Compound; Symmetry; Functional; Result
YSc2As3; Immm; r2SCAN meta-GGA; "ωp 2.28 eV; rms electron group velocity at EF 6.67 ×10⁵ m/s; bulk resistivity × electron mean free path 64.4 ×10⁻¹⁶ Ω m²; minimum plasma energy ħω_p 2.25 eV; maximum Drude plasma frequency 2.31 eV; resistivity scaling figure of merit ρλ for the best axis 62.5 ×10⁻¹⁶ Ω m²"
tetragonal Rh3NiSc4; P4/mmm; r2SCAN meta-GGA; "L* 71; CIE a* 10; b* coordinate in CIELAB colour space 16; chroma C* 19"
tetragonal Cr2TmSi2; I4/mmm; r2SCAN meta-GGA; "interband ε2 at 0.5 eV 8.1; interband ε2 at 0.75 eV 28; interband ε2 at 1 eV 25; interband ε2 at 1.25 eV 18; interband ε2 at 1.5 eV 12; interband ε2 at 2 eV 28"
orthorhombic Pb4AuK3; Pmmn; r2SCAN meta-GGA; "K 3p electron count per atom (filled states) 6.0; VBM-referenced center of mass of the occupied K 3p partial DOS -15.20 eV; Au 5d electron count per atom (filled states) 9.7; VBM-referenced center of mass of the occupied Au 5d partial DOS -4.06 eV; Pb 6s electron count per atom (filled states) 1.7; VBM-referenced center of mass of the occupied Pb 6s partial DOS -8.02 eV"
orthorhombic Fe5B2; Cmmm; r2SCAN meta-GGA; "stiffness matrix element C44 132 GPa; stiffness matrix element C55 161 GPa; stiffness matrix element C66 126 GPa"
RbK2CrH6; Fm-3m; r2SCAN meta-GGA; calculated electronic band gap 3.14 eV
triclinic NpCrCsS4; P-1; r2SCAN+rVV10; "effective density of states for holes at room temperature 1.9e+20 cm^-3; separation of the two highest valence bands in the VBM spin channel 0.12 eV; absolute energy difference between the majority- and minority-spin VBMs 1.43 eV"
A-site-ordered perovskite V4Cu3AgO12; -; r2SCAN meta-GGA; "O 2p electron count per atom (filled states) 4.9; band center ε_2p − EF of occupied O states -4.60 eV"
Y2Zn16Si; R3m; r2SCAN meta-GGA; DOS at the Fermi level 0.22 per eV per atom
orthorhombic Zn9Rh2Y3; Immm; r2SCAN meta-GGA; "shear modulus 36.9 GPa; Young's modulus of elasticity 98.3 GPa; Poisson's coefficient ν 0.33; density 7.31 g/cc; bulk modulus B 96.1 GPa; universal anisotropy index A^U 1.0"
rhombohedral GdFrS2; R-3m; r2SCAN+rVV10; "principal EFG component Vzz at the S site -0.077 ×10²¹ V/m²; asymmetry parameter of the electric field gradient at S 0.15; S quadrupolar coupling magnitude 0.130 MHz; maximum sulfur nuclear quadrupole resonance (NQR) frequency 0.065 MHz"
orthorhombic ZnCu3Ca3; Cmcm; r2SCAN meta-GGA; "real part ε1 of the complex permittivity for 633 nm light -13; imaginary part of the dielectric function at 633 nm 9.0"
orthorhombic Sn5Sr; Immm; r2SCAN meta-GGA; "interband ε2 at 3 eV 9.8; interband ε2 at 5 eV 5.3"
monoclinic Zn3Cu4Mg2; C2/m; r2SCAN meta-GGA; mean atomic volume 13.8 Å³ per atom
triclinic C18H15NO6; P-1; r2SCAN + SOC; "spin splitting of the valence band 0.00 meV; spin-splitting parameter α of the valence band 0.00 eV Å; conduction-band spin splitting Δc 0.00 meV; conduction-band spin-splitting coefficient α 0.00 eV Å"
Y2Ni7Al12; P-6; r2SCAN meta-GGA; "interband ε2 at 0.5 eV 71; interband ε2 at 0.75 eV 52; interband ε2 at 1 eV 38; interband ε2 at 1.25 eV 24; interband ε2 at 1.5 eV 24; interband ε2 at 2 eV 19"